DFT results

wurtzite ZnO(10-10), initially bare, with O replaced by 2 Cl at 1.5 per nm², recoil ejection of ZnCl from the surface, kick away from the surface along its normal, on ZnCl as a whole incl. bridging ligands, 2 Zn-O, 1 Zn-Cl and 2 Cl-Zn anchoring bonds, Zn 2.85 Å below the topmost atom, 1.34 nm² cell, 0 K by r2SCAN → mean length of its Zn-O bonds to the surface (before the kick) 1.94 Å, length of its Zn-Cl bond to the surface (before the kick) 2.31 Å, mean length of its Cl-Zn bonds to the surface (before the kick) 2.51 Å, Zn-Cl bond length within the group (before the kick) 2.32 Å, total Bader charge of the group (before the kick) 0.60 e, Bader charge of the kicked Zn (before the kick) 1.21 e